First-principles data

| Formula | Symmetry | System | Theory | Result |
|---|---|---|---|---|
| Li4MoO5 | P-1 | hole carriers | r2SCAN + SOC | Seebeck coefficient at 900 K and a carrier concentration of 1e+18 cm⁻³ 842 uV/K; Seebeck coefficient at 900 K and a carrier concentration of 1e+19 cm⁻³ 644 uV/K; Seebeck coefficient at 900 K and a carrier concentration of 1e+20 cm⁻³ 446 uV/K; Seebeck coefficient at 900 K and a carrier concentration of 1e+21 cm⁻³ 248 uV/K |
| LaAgF4 | P4/mmm | n-type carriers | HSE06 + SOC | Seebeck coefficient at 600 K and a carrier concentration of 1e+18 cm⁻³ -510 uV/K; Seebeck coefficient at 600 K and a carrier concentration of 1e+19 cm⁻³ -314 uV/K; Seebeck coefficient at 600 K and a carrier concentration of 1e+20 cm⁻³ -136 uV/K |
| tetragonal TiRh | - | - | r2SCAN | percent expansion of the a axis for 1% volume expansion 0.35; percent expansion of the c axis for 1% volume expansion 0.31 |
| Ca6NbO8 | Fm-3m | - | r2SCAN | DOS-weighted average phonon frequency ω_av 303 cm^-1; Debye characteristic temperature from the first moment of the phonon spectrum 582 K; maximum phonon gap 0 cm^-1; E_ZPE 56.4 meV per atom; constant-volume specific heat (Cv, 298 K) 0.671 J g⁻¹ K⁻¹ |